formula, space group, case, theory, result
GaAl6P6As, #160, -, HSE, calculated largest energy gap near the Fermi level 2.030 eV; calculated E_LUMO − E_HOMO 2.030 eV
RbTlAu2I4 (001) surface, #23, 4.3 Å film, HISS+SOC, conduction band minimum below the vacuum level 2.73 eV